{"formula": "SrBiCuS3", "sg": "Pnma", "xc": "r²SCAN", "dNN(Cu–S) [Å]": 2.30, "dNN(Bi–S) [Å]": 2.64, "dNN(Sr–S) [Å]": 3.02}
{"formula": "RbLiRhF₆", "sg": "P312", "xc": "r²SCAN", "dNN(Rh–F) [Å]": 1.92, "dNN(Li–F) [Å]": 2.05, "dNN(Rb–F) [Å]": 2.77}
{"formula": "Ba₄CoI₂O₁₂", "sg": "R3̄m", "xc": "r²SCAN", "dNN(I–O) [Å]": 1.86, "dNN(Co–O) [Å]": 2.13, "dNN(Ba–O) [Å]": 2.77}
{"formula": "C₁₈H₂₂CuN₄O₆", "sg": "P1̄", "xc": "r²SCAN+rVV10", "dNN(N–H) [Å]": 1.03, "dNN(H–C) [Å]": 1.07, "dNN(C–O) [Å]": 1.22, "dNN(N–C) [Å]": 1.34, "dNN(Cu–O) [Å]": 1.95}
{"formula": "AcAgMgTe₃", "sg": "P2₁/m", "xc": "r²SCAN+rVV10", "dNN(Ag–Te) [Å]": 2.82, "dNN(Mg–Te) [Å]": 2.88, "dNN(Ac–Te) [Å]": 3.32}
{"formula": "BaPdAsO₆", "sg": "P312", "xc": "r²SCAN", "dNN(As–O) [Å]": 1.84, "dNN(Pd–O) [Å]": 1.97, "dNN(Ba–O) [Å]": 2.68}
{"formula": "Pd₅PtCu₄", "sg": "P4/mmm", "xc": "r²SCAN", "dNN(Pd–Cu) [Å]": 2.61, "Pt–Pt nearest-neighbor distance [Å]": 2.76}
{"formula": "Fe5O2F8", "sg": "P21/c", "xc": "r²SCAN+U", "dNN(Fe–O) [Å]": 1.83, "dNN(Fe–F) [Å]": 1.98}
{"formula": "Sr3CaGa2", "sg": "Immm", "xc": "r²SCAN", "dNN(Ca–Ga) [Å]": 3.13, "dNN(Sr–Ga) [Å]": 3.16}
{"formula": "Li₂ZrGeS₄", "sg": "P2/m", "xc": "r²SCAN", "dNN(Zr–S) [Å]": 2.55, "dNN(Ge–S) [Å]": 2.63, "dNN(Li–S) [Å]": 2.65}
{"formula": "Ca₈Pd₂In", "sg": "C2/m", "xc": "r²SCAN", "dNN(Ca–Pd) [Å]": 3.02, "dNN(Ca–In) [Å]": 3.31}
{"formula": "TiVZn₂", "sg": "P4/mmm", "xc": "r²SCAN", "dNN(Ti–V) [Å]": 2.71, "Zn–Zn nearest-neighbor distance [Å]": 2.71}
{"formula": "Nb₇Mn₆", "sg": "R3̄m", "xc": "r²SCAN", "Mn–Mn nearest-neighbor distance [Å]": 2.47, "Nb–Nb nearest-neighbor distance [Å]": 2.51, "dNN(Nb–Mn) [Å]": 2.60}
{"formula": "Bi₃CmO₆", "sg": "R3", "xc": "r²SCAN", "dNN(Bi–O) [Å]": 2.18, "Cm–O nearest-neighbor distance [Å]": 2.33}
{"formula": "Pu₂Br₃F", "sg": "C2/m", "xc": "r²SCAN+rVV10", "dNN(Pu–F) [Å]": 2.37, "dNN(Pu–Br) [Å]": 2.99}
{"formula": "Hf₃ZnN", "sg": "C2/m", "xc": "r²SCAN", "dNN(Hf–N) [Å]": 2.18, "Zn–Zn nearest-neighbor distance [Å]": 2.55}
{"formula": "LiBa₃Tc₂O₉", "sg": "P3̄m1", "xc": "r²SCAN", "dNN(Tc–O) [Å]": 1.86, "dNN(Li–O) [Å]": 2.17, "dNN(Ba–O) [Å]": 2.83}
{"formula": "ScMgTi2N", "sg": "P4/mmm", "xc": "r²SCAN", "dNN(Ti–N) [Å]": 2.10, "dNN(Sc–N) [Å]": 2.22, "dNN(Sc–Mg) [Å]": 2.98}
{"formula": "Cs₂PaCl₆", "sg": "P3̄m1", "xc": "r²SCAN+rVV10", "dNN(Pa–Cl) [Å]": 2.64, "dNN(Cs–Cl) [Å]": 3.62}
{"formula": "SrNpN₃", "sg": "C2/m", "xc": "r²SCAN", "dNN(Np–N) [Å]": 1.86, "dNN(Sr–N) [Å]": 2.69}
{"formula": "SrAg₅", "sg": "P6/mmm", "xc": "r²SCAN", "Ag–Ag nearest-neighbor distance [Å]": 2.83, "dNN(Sr–Ag) [Å]": 3.29}
{"formula": "BaB₂O₄", "sg": "Pbcn", "xc": "r²SCAN", "dNN(B–O) [Å]": 1.33, "dNN(Ba–O) [Å]": 2.69}
{"formula": "CaEuV₂O₈", "sg": "I4̄m2", "xc": "r²SCAN", "dNN(V–O) [Å]": 1.71, "dNN(Eu–O) [Å]": 2.34, "dNN(Ca–O) [Å]": 2.36}
{"formula": "TlPb₂TaO₆", "sg": "C2/m", "xc": "r²SCAN", "dNN(Ta–O) [Å]": 1.97, "dNN(Tl–O) [Å]": 2.22, "dNN(Pb–O) [Å]": 2.51}
{"formula": "LiLu2S3", "sg": "Immm", "xc": "r²SCAN", "dNN(Lu–S) [Å]": 2.65, "dNN(Li–S) [Å]": 2.66}
{"formula": "Bi₃TcO₇", "sg": "P2₁", "xc": "r²SCAN", "dNN(Tc–O) [Å]": 1.93, "dNN(Bi–O) [Å]": 2.17}
{"formula": "Sr3BiV3O12", "sg": "C2/m", "xc": "r²SCAN", "dNN(V–O) [Å]": 1.64, "dNN(Sr–O) [Å]": 2.36, "dNN(Bi–O) [Å]": 2.40}
{"formula": "NaCa₂EuF₈", "sg": "I4/mmm", "xc": "r²SCAN", "dNN(Eu–F) [Å]": 2.33, "dNN(Ca–F) [Å]": 2.36, "dNN(Na–F) [Å]": 2.41}
{"formula": "K2In3GaBr6", "sg": "C2/m", "xc": "r²SCAN+rVV10", "dNN(Ga–Br) [Å]": 3.08, "dNN(K–Br) [Å]": 3.21, "dNN(In–Br) [Å]": 3.24}
{"formula": "ZrIrSi", "sg": "P6̄2m", "xc": "r²SCAN", "dNN(Ir–Si) [Å]": 2.48, "dNN(Zr–Si) [Å]": 2.75}
{"formula": "Sr₂CuFeO₆", "sg": "Fm3̄m", "xc": "r²SCAN+U", "dNN(Fe–O) [Å]": 1.91, "dNN(Cu–O) [Å]": 1.93, "dNN(Sr–O) [Å]": 2.71}
{"formula": "Mg2Pd3Ga", "sg": "Cmmm", "xc": "r²SCAN", "dNN(Pd–Ga) [Å]": 2.62, "dNN(Mg–Pd) [Å]": 2.68}